Calculated properties

shorted FeCAP made of (001)-oriented Pca21 Hf0.5Zr0.5O2 and (111)-oriented, titanium-terminated TiN electrodes, thickness: 10 cation planes, alloy: ordered, electrodes: TiN (B1) strained to the film, model: abrupt single-domain, P reference: cubic fluorite
functional: TASK on r2SCAN+rVV10 geometries
remark: the same calculation in HSE06 missed its lab check; the film became distorted at an interface
electron barrier height for polarization directed toward the interface: 0.50 eV

hexagonal Ru (space group P6_3/mmc), cleavage through a sheet of W on Ru sites in the (0001) plane, tungsten sheet concentration 3.95/nm², equivalent to 1 in every 4 primitive planar cells, neutral supercell, split at an interlayer distance of 2.13 Å
functional: r2SCAN+rVV10 on r2SCAN geometries
remark: the same calculation in r2SCAN missed its lab check
change in relaxed ideal work of fracture per W atom (energy at the new surface minus that in the bulk, negative if embrittling): 0.20 eV
relative change in relaxed W_sep vs. the pure crystal: 2.0 %

rearranged form of bare C54-TiSi2(001), after adsorbing 3.8 I per nm², removal of one surface atom as TiI(g), 1.57 nm² cell
functional: rev-vdW-DF2//r2SCAN+rVV10
remark: not checked against measurements; a rebuilt layer, which a real surface needn't reach; an upper bound; r2SCAN+rVV10's magnetism here may be an artefact
ΔE_removal at the most favorable site found, with any ligands drawn from the surface: 6.31 eV

the product complex of the gas-phase ligand exchange Nb(CH3)3F2 + Al(CH3)3 → Nb(CH3)4F + Al(CH3)2F, singlet
functional: ωB97X-D3(BJ)
ΔS(298 K, 1 bar) relative to separated reactants: -193.9 J/(mol K)
r(F–Al) for the extra bond linking the two reactants: 1.82 Å
F-Al Mayer bond order (extra bond between the reactants): 0.60
Hirshfeld fragment charge (first reactant): 0.01 e

aminated m-HfO2(001) with 3.8 NH2 and 3.8 OH per nm², all in bridging positions, recoil ejection of O from the surface, O recoil perpendicular to and away from the surface, site 2.63 Å below the outermost atom, 3 O–Hf surface bonds, cell area 1.06 nm², 0 K
functional: r2SCAN molecular dynamics
remark: not checked against measurements
threshold recoil energy: 12.1 eV
threshold recoil energy divided by the unrelaxed removal energy: 1.22

clean θ-TaN(0001) slab terminated in Ta, ordered monolayer of the carboxylic acid C19H38O2 (R-COOH → RCOO* + ½ H2, R = octadecyl)
functional: optB88-vdW on rev-vdW-DF2 geometries
remark: not checked against measurements; the uncoated surface has a lower, rebuilt form; a small difference, which magnifies errors; at one density or more, a carboxylate has bent over, and binds through its carbon too
ΔE per added molecule (4.48 → 5.38 molecules/nm², ΔE < 0 favorable): -3.5 eV

layered hexagonal (held flat) GaN with In on 8.33% of the cation sites, clamped to the wurtzite phase's (0001) plane at +3% biaxial strain, one quasi-random Ga44In4N48 cell
functional: r2SCAN+rVV10
Q_Bader(Ga), mean: 1.70 e
Q_Bader(In), mean: 1.65 e
Q_Bader(N), mean: -1.70 e

single-layer MoS2, one impact of a neutral 5 eV O atom, incident along the normal, aimed at a point 0.1 Å from the highest Mo atom, on a line that passes 1.77 Å from S at the top and 1.80 Å from S at the top, slab at 0 K
functional: r2SCAN molecular dynamics
remark: the total energy wasn't well conserved; one trajectory, not a mean
kinetic energy of all atoms neither sputtered nor reflected at the end of the run (565 fs): 3.90 eV
rise in the system's potential energy when the run ends at 565 fs: 0.54 eV
energy dissipated by the damping representing the surrounding solid by the end of the 565 fs run: 1.12 eV

ZrSi2 (space group Cmcm), He migration by the interstitial mechanism
functional: r2SCAN+rVV10 on rescaled r2SCAN geometries
remark: not checked against measurements; reaching this path from the most stable site may cost more
[001] migration barrier ΔE_mig without zero-point vibrational energy (ZPVE): 1.18 eV
diffusion barrier along [001] with r2SCAN zero-point correction: 1.14 eV

the aqueous cleavage of the Si-N bond of Si(NH2)(OH)2-NHSiH3 (a cluster model of silicon nitride) by H2F3⁻, 3 further explicit waters, etchant at 1 mol/L, associative path
functional: LC-ωPBE-D3(BJ)/SMD//B3LYP-D4
remark: this method missed its lab check
reactant-complex free energy at 25 °C, referenced to the free reactants: 1.2 kJ mol⁻¹
ΔG_TS1 relative to the sum of the isolated reactants (Si–F bond making, T = 25 °C): 16.7 kJ mol⁻¹
ΔG(INT1, adduct) at 25 °C relative to separated reactants: -34.3 kJ mol⁻¹
ΔG of TS2 vs. separated reactants (H transfer, 25 °C): -3.6 kJ mol⁻¹
G(INT2, adduct) − G(separated reactants) at 25 °C: -30.0 kJ mol⁻¹
ΔG‡ for Si-N bond cleavage via TS3 measured from the separated reactants at 25 °C: 4.9 kJ mol⁻¹

θ-Al2O3 (space group C2/m), Mg dopant on an Al site adjacent to a Ga dopant on an Al site, charge 0, spin 1/2, on the Al site with 4 O at a mean 1.77 Å and the Al site with 6 O at a mean 1.93 Å, about C1 symmetry, nucleus: O with 3 Al at 1.77 to 1.87 Å, 2.65 Å from the atom with the most spin
functional: HSE06
remark: HSE06, which gave the structure, may spread the hole too far
isotropic part of the ¹⁷O hyperfine tensor: -9.02 MHz
electron–nuclear dipolar coupling constant T for ¹⁷O (A∥ = A_iso + 2T): -9.03 MHz
¹⁷O NQCC: 3.83 MHz
η_EFG: 0.40
Voronoi atomic spin population ρ: 0.049 electrons
site-projected net spin of s character (PAW sphere): 0.002 electrons

a Si dangling bond (backed by three Si) near the interface of HfO2 on Si(001), 0.7 Å into the Si from interface 2, the lower (001) face of Si against HfO2, total charge 0, reaction: Si-H + H′2 → Si-H′ + HH′
functional: r2SCAN+rVV10
remark: one path at one site in one model; the same calculation in HSE06 missed its lab check
energy barrier from the initial state to the transition state: 1.81 eV
reverse barrier: 1.46 eV
energy of the final state relative to the initial state: 0.36 eV

zircon-type HfO4Si, P dopant on a Si site, charge -1, atom: Si with 4 O at 1.67 to 1.71 Å and 1 P at 2.31 Å, 2.3 Å from the defect
functional: HSE06 ΔSCF on r2SCAN geometries
remark: such values missed their lab check; the frozen core may make Si's shifts 10 to 20% too large
ΔEB(Si 2p) relative to the perfect crystal: -0.59 eV

H2O2 oxidation of the Ge–Ge linkage of Ge(GeH3)3-GeH3 (a molecular model of germanium) in water, oxidation in a single elementary step, 1 molar etchant, 3 more waters included explicitly
functional: ωB97M-V/SMD//B3LYP-D4
remark: this method missed its lab check
GTS − G_reactants (separated reactants) for making 2 Ge-O bonds and breaking Ge-Ge and O-O, at 25 °C: 174.1 kJ mol⁻¹

arsenic on Si sites in the B20 CoSi(001) / N-terminated TiN(111) coincidence interface, areal solute density 1/1.15 nm⁻², commensurate 6:15 surface cells, θ = 0°, ε(TiN) = 1.5%, -2.4%
functional: PBEsol
remark: not checked against measurements; an idealized interface, with no sites tried inside the TiN; the interface was relaxed in a higher electronic state
ΔE_seg for the lowest-energy segregation site, bulk CoSi substitutional reference (negative = attractive): -0.58 eV

amorphous indium-gallium oxide (1:2 In:Ga), O atom (neighbours Ga at 1.85 Å (which has 4 O), Ga at 1.92 Å (4 O), In at 2.11 Å (5 O); 2.26 Å from the defect) at an O vacancy (charge +2; the missing O was bonded to 1 In and 2 Ga; nearest metals Ga at 2.0 Å, Ga at 2.3 Å, In at 2.5 Å, Ga at 2.9 Å and Ga at 3.1 Å), broadened by 1 eV, energy scale aligned to the experimental peak of ZnO
functional: LAK with a full core hole on r2SCAN geometries
remark: such values missed their lab check; a learned potential made the glass
rising-edge energy at 0.25 Mb in the O K-edge absorption spectrum: 532.32 eV
intensity-weighted mean energy of the O K-edge absorption (528–548 eV): 538.44 eV
energy of the 1st of 4 peaks in the oxygen K-edge X-ray absorption spectrum: 533.7 eV
position of the 2nd of 4 oxygen K-edge absorption peaks: 535.6 eV
energy position of peak 3 of 4 in the O K-edge absorption spectrum: 538.4 eV
energy position of peak 4 of 4 in the O K-edge X-ray absorption near-edge structure: 545.7 eV